{"formula": "gaseous GeCl(NHMe2)", "case": "name: chloro(dimethylamine)germanium", "xc": "ωB97M-V//ωB97X-D3(BJ)", "remark": "not checked against measurements", "AIE [eV]": 6.00}
{"formula": "splitting of C2H4(ads) into 2 CH2(ads) fragments over Si-terminated tetragonal WSi2 (112)", "xc": "optB88-vdW//rev-vdW-DF2", "remark": "the same calculation in rev-vdW-DF2 missed its lab check", "energy barrier for the surface reaction from the adsorbed initial state [eV]": 1.71, "apparent activation barrier, referenced to the gas-phase reactant [eV]": 0.35}
{"formula": "cleavage of the Si–C bond by aqueous F⁻ in the Si(NH2)3-CH2SiH3 cluster model of SiCN", "case": "3 further explicit waters, etchant at 1 mol/L, associative path", "xc": "r2SCAN-D4/SMD//B3LYP-D4", "remark": "this method missed its lab check; the change with temperature is unreliable", "log10 of the Eyring rate constant per bond (s⁻¹) at 80 °C and 1 M etchant": -9.0}
{"formula": "an isolated pair of neutral Ne and Si atoms", "case": "lowest electronic state found, relative to the separate atoms", "xc": "scalar-relativistic Hartree-Fock", "remark": "not checked against measurements", "V(r = 0.35 Å) [eV]": 944.8, "V(r = 0.4 Å) [eV]": 676.1, "V(r = 0.45 Å) [eV]": 502.5, "V(r = 0.5 Å) [eV]": 387.4, "V(r = 0.6 Å) [eV]": 251.6, "V(r = 0.7 Å) [eV]": 150.1}
{"formula": "hafnium oxide", "sg": "Pca21", "case": "P(Hf)", "xc": "DD-RSH-CAM", "closest phosphorus–oxygen distance, charge state +1 [Å]": 1.53, "displacement of P from the lattice site in charge state +1 [Å]": 0.78, "closest phosphorus–oxygen distance, charge state -1 [Å]": 1.62, "displacement of P from the lattice site in charge state -1 [Å]": 0.61}
{"formula": "Zn + Ge system (two neutral atoms in free space)", "case": "lowest electronic state found, relative to the separate atoms", "xc": "scalar-relativistic MP2", "remark": "not checked against measurements", "V(r = 1.2 Å) [eV]": 38.83, "V(r = 1.3 Å) [eV]": 24.61, "V(r = 1.4 Å) [eV]": 15.66, "V(r = 1.5 Å) [eV]": 9.907, "V(r = 1.6 Å) [eV]": 6.151, "V(r = 1.8 Å) [eV]": 1.820}
{"formula": "wurtzite zinc oxide", "case": "N(i), charge +2, spin 1/2, about Cs symmetry, nucleus: O with 4 Zn at 1.93 to 1.98 Å, 4.17 Å from the atom with the most spin, mean of 2 alike", "xc": "r2SCAN on HSE06 geometries", "remark": "this charge is never the stable one; in a test radical the isotropic part was over 25% off the all-electron value", "¹⁷O A_iso [MHz]": -3.12, "¹⁷O axial hyperfine parameter b with A∥ = a + 2b [MHz]": -0.86}
{"formula": "hydroxylated monoclinic ZrO2(-111), with 4.5 bridging OH per nm²", "case": "inhibitor layer of aniline (bound by aniline + OH* → C6H6N* + H2O), 1.33 nm² cell", "xc": "ωB97M-V//r2SCAN+rVV10", "remark": "r2SCAN+rVV10 missed its lab check on layers' densities and losses", "reaction energy per added molecule from 0 to 0.8 per nm² [eV]": -0.02, "reaction energy per added molecule from 0.8 to 1.5 per nm² [eV]": -0.09, "reaction energy per added molecule from 1.5 to 2.3 per nm² [eV]": -0.10, "reaction energy per added molecule from 2.3 to 3 per nm² [eV]": 0.42}
{"formula": "the aqueous equilibrium [Al(H2O)6]³⁺ + C3H6NO2⁻ ⇌ [Al(C3H7NO2)(OH)(H2O)4]²⁺ + H2O", "case": "ligand, in any protonation state: L-alaninate", "xc": "LC-ωPBE-D3(BJ)/SMD//B3LYP-D4 with no outer waters", "remark": "the same calculation in ωB97M-V/SMD missed its lab check; the method's mean absolute error on like measurements is 8.8 log units", "log10 of the complex formation constant at 25 °C": 20.1}
{"formula": "the gas-phase dissociative ionization e⁻ + Al(CH2Ph)Cl2 → Al(CH2Ph)Cl⁺ (rearranged) + Cl + 2 e⁻", "xc": "r2SCAN-D4//ωB97X-D3(BJ)", "remark": "not checked against measurements", "0 K thermochemical limit for the reaction [eV]": 11.43}
{"formula": "yttrium replacing hafnium paired with a vacancy of oxygen at the 180-degree domain wall on (100) in polar orthorhombic (Pca21) HfO2", "case": "with the tetragonal pattern kept and the polar layers in register, charge +1, defect at (0.5, 0, 0.5) and (0.25, -0.25, 0.75) of the non-polar parent's cell, 3-fold O site, one defect per 51 Å² of wall", "xc": "r2SCAN+rVV10", "remark": "not checked against measurements; uncorrected for its images' field, which can attract the wall", "absolute domain-to-domain energy difference of the defect [eV]": 0.150}
{"formula": "alpha-quartz germanium dioxide", "case": "Vac(Ge), in its lowest form at each charge", "xc": "r²SCAN", "remark": "depends on the cell's size; not checked against measurements", "minimum principal component of the elastic dipole tensor for q = 0 (positive = expansive) [eV]": -20.4, "second-largest principal component of the elastic dipole tensor for charge state 0 (positive if the defect expands the lattice) [eV]": 2.7, "largest eigenvalue of the defect force-dipole tensor at charge 0 (positive when the defect expands the lattice) [eV]": 6.2}